DFT results

amorphous SiO2 with 4.1 OH per nm², C atom (in a molecule with no bond to the surface; bonded to 3 H and Si; one of 3 alike) of intact adsorbed SiMe3(OMe), coverage 0.69 per nm²
functional: HSE06 ΔSCF on r2SCAN+rVV10 geometries
remark: not checked against measurements; one small patch, and a learned potential made the glass; the surface is metastable, as it has a lower form
core-level C 1s binding-energy shift (relative to C bonded to 3 H and Si in gaseous SiMe3(OMe)): -0.42 eV

am-Al$_{2}$O$_{3}$ with a surface F concentration of 7.2 at./nm², C atom (bonded to 3 H and C; one of 2 alike) of intact adsorbed acetylacetone (enol), coverage 0.90 × 10¹⁴ cm⁻²
functional: PBEsol ΔSCF on r2SCAN+rVV10 geometries
remark: not checked against measurements; one small patch, and a learned potential made the glass; the surface is metastable, as it has a lower form
core-level C 1s binding-energy shift (relative to C bonded to 3 H and C in gaseous Hacac, 1.50 Å from its heavy neighbour): 0.62 eV

clean Mo(110), C atom (in C2H5N; bonded to 3 H and N) of the adsorbed product of the step NMe2* → MeN=CH2* + H* (earlier: NMe2 is adsorbed alone), coverage 0.89 × 10¹⁴ cm⁻²
functional: r2SCAN ΔSCF on r2SCAN+rVV10 geometries
remark: not checked against measurements; the product may have lower forms
core-level C 1s binding-energy shift (relative to C bonded to 3 H and N in gaseous HNMe2, after adding the adsorbate-free surface's work function): -1.34 eV
initial-state part of the C 1s shift (relative to C bonded to 3 H and N in gaseous HNMe2, after adding the adsorbate-free surface's work function): 1.25 eV
final-state (screening) part of the C 1s shift (relative to C bonded to 3 H and N in gaseous HNMe2, after adding the adsorbate-free surface's work function): -2.59 eV

(0001) face of ruthenium with 25% of its hcp hollows filled by oxygen in a 2×2 superstructure, C atom (in C14H17Ru; bonded to 2 H and C, and to 2 Ru of the surface) of the adsorbed product of the step Ru(EtCp)2 → C14H17Ru* + H* (Ru(EtCp)2 dissociates at a C-H bond of an ethyl's CH3), coverage 0.99 × 10¹⁴ cm⁻²
functional: r2SCAN ΔSCF on r2SCAN+rVV10 geometries
remark: not checked against measurements; the product may have lower forms
core-level C 1s binding-energy shift (relative to C bonded to H, 2 C and Ru in gaseous Ru(EtCp)2, 1.43, 1.43 and 2.18 Å from its heavy neighbours, after adding the adsorbate-free surface's work function): -1.06 eV
initial-state part of the C 1s shift (relative to C bonded to H, 2 C and Ru in gaseous Ru(EtCp)2, 1.43, 1.43 and 2.18 Å from its heavy neighbours, after adding the adsorbate-free surface's work function): 1.39 eV
final-state (screening) part of the C 1s shift (relative to C bonded to H, 2 C and Ru in gaseous Ru(EtCp)2, 1.43, 1.43 and 2.18 Å from its heavy neighbours, after adding the adsorbate-free surface's work function): -2.45 eV